Simulation summary

Pb2MgWO6 (lead magnesium tungstate) (Fm-3m, No. 225) was studied in HSE06, where its calculated smallest direct band-gap energy E_g,dir equals 3.83 eV and its calculated E_g^SOC equals 3.42 eV. CaMg4Cu2 (P42/mnm) was studied in r²SCAN, where its shear modulus of elasticity equals 22 GPa and its E equals 58 GPa. The (1 1 1) surface plane of Al2Mo3C (P4132, No. 213) was studied in r²SCAN, where its E_surf equals 2.32 J m-2. Within r2SCAN+rVV10, TiHfC2 (R-3m, No. 166) is found to have a magnetic moment per atom of 0.00 μB/atom. Within r2SCAN+rVV10, Ca2Si5N8 (Cc, No. 9) is found to have a crystallographic density D_x of 3.08 g/cm^3, a formation energy ΔE_cp relative to the most competing phases of -32 meV/atom and an atomization energy per atom of 5.92 eV atom⁻¹. The (0 1 0) surface plane of GaAuSe2 (Cc, No. 9) was studied in r2SCAN+rVV10, where its VBM depth below vacuum equals 5.74 eV. The (11-21) surface of Hf2TaB6 (P6/mmm) was studied in r²SCAN, where its E_surf equals 2.49 J m-2. SnNi2Y2 (Immm, No. 71) was studied in r2SCAN+rVV10, where its net transport spin polarization along the majority-spin direction equals 0.00 %, its root mean square Fermi velocity equals 3.79 10⁵ m/s, its min. plasma freq. over all directions equals 2.85 eV, its ρλ equals 16.0 10⁻¹⁶ Ω m², its minimum ρλ over the transport axes equals 13.8 10⁻¹⁶ Ω m² and its worst-axis ρλ product equals 23.2 10⁻¹⁶ Ω m². In2Te (R-3m, No. 166) (spin-orbit: if heavy) was studied in Eliashberg theory (on r2SCAN's linear response, with PBEsol's spin-orbit correction), where its T_c from the isotropic Eliashberg equations using r2SCAN with any SOC correction applied equals 3.1 K, its r2SCAN superconducting critical temperature from the anisotropic Eliashberg equations with any spin–orbit coupling (SOC) correction applied equals 3.3 K, its electron-phonon interaction constant λ equals 0.82, its electron-phonon-coupling-weighted log-average phonon energy equals 7.0 meV, its linear specific heat coefficient γ_el (r2SCAN, incl. any SOC correction) equals 4.75 mJ/(mol K²) and its r2SCAN London penetration depth λ_L in the clean limit, including any SOC correction equals 72 nm. The (0 1 0) surface plane of Sn4In4Ni (Cmmm, No. 65) (without spin polarization) was studied in r2SCAN+rVV10, where its work function equals 4.06 eV. Within r²SCAN, CuLuAs2 (P4/nmm, No. 129) is found to have a cell volume per atom of 17.9 Å3/atom. Within HSE06, CsKCl2O8 (P21/m, No. 11) is found to have a calculated band gap E_g of 7.72 eV.